First-principles data

Formula; Case; Functional; Remark; Thermochemical threshold at 0 K [eV]
the gas-phase dissociative electron attachment e⁻ + GeCl2(OMe) → GeCl(OMe) + Cl⁻; -; PBE0-D3(BJ)//ωB97X-D3(BJ); not checked against measurements; -1.58
the gas-phase dissociative ionization e⁻ + TiCl4(CO) → TiCl3(CO)⁺ + Cl + 2 e⁻; -; PBE0-D3(BJ)//ωB97X-D3(BJ); not checked against measurements; 11.41
gas-phase dissociative electron attachment e⁻ + HfF4(NMe3) → HfF3(NMe3) + F⁻; -; B2GP-PLYP-D3(BJ)//ωB97X-D3(BJ); not checked against measurements; 3.71
gas-phase ion-pair formation e⁻ + SiHMe(OEt)2 → SiHMe(OEt)⁺ + OEt⁻ + e⁻; -; PBE0-D3(BJ)//ωB97X-D3(BJ); not checked against measurements; 9.73
the gas-phase ion-pair formation e⁻ + AlMeEt → AlEt⁺ + CH3⁻ + e⁻; -; CCSD(T)//ωB97X-D3(BJ); not checked against measurements; 9.38
gas-phase electron-impact dissociative ionization AlF2Br + e⁻ → F⁺ + AlFBr + 2e⁻; -; ωB97M-V//ωB97X-D3(BJ); not checked against measurements; 24.02
SiCl2Br⁺ formation from gas-phase SiCl2BrI (e⁻ + SiCl2BrI → SiCl2Br⁺ + I + 2e⁻); -; B2GP-PLYP-D3(BJ)//ωB97X-D3(BJ); not checked against measurements; 10.77
the gas-phase dissociative electron attachment e⁻ + CrOF2 → CrF2⁻ + O; -; CCSD(T)//ωB97X-D3(BJ); "not checked against measurements; some of this molecule's thresholds have a large triples correction"; 3.58
the gas-phase ion-pair formation e⁻ + YMe2(OH) → YMe(OH)⁺ + CH3⁻ + e⁻; -; B2GP-PLYP-D3(BJ)//ωB97X-D3(BJ); not checked against measurements; 8.44
gas-phase DEA channel AlH3(NH3) + e⁻ → AlH2(NH3)⁻ (as loosely bound fragments) + H; -; CCSD(T)//ωB97X-D3(BJ); not checked against measurements; 3.40
gas-phase dissociative ionization e⁻ + Ta(tBu)Cl4 → Ta(tBu)Cl3⁺ (rearranged) + Cl + 2 e⁻; -; PBE0-D3(BJ)//ωB97X-D3(BJ); not checked against measurements; 10.09
gas-phase dissociative ionization e⁻ + SnMe3(SiCl3) → SnMe2(SiCl3)⁺ + CH3 + 2 e⁻; -; r2SCAN-D4//ωB97X-D3(BJ); not checked against measurements; 9.48
the gas-phase ion-pair formation e⁻ + AuMe2(PMe3) → AuMe2⁻ + PMe3⁺ + e⁻; -; PBE0-D3(BJ)//ωB97X-D3(BJ); not checked against measurements; 6.20
AsI2 + I⁻ channel of DEA to gaseous AsI3; -; PBE0-D3(BJ)//ωB97X-D3(BJ); not checked against measurements; -1.05
Ta(O)H⁺ formation from gas-phase TaO2H (e⁻ + TaO2H → Ta(O)H⁺ + O + 2e⁻); -; PBE0-D3(BJ)//ωB97X-D3(BJ); "not checked against measurements; a ground state's spin is unsure"; 14.85
gas-phase dissociative ionization e⁻ + SiF3(hfac) → SiF3⁺ + hfac + 2 e⁻; hfac: hexafluoroacetylacetonato; r2SCAN-D4//ωB97X-D3(BJ); not checked against measurements; 13.67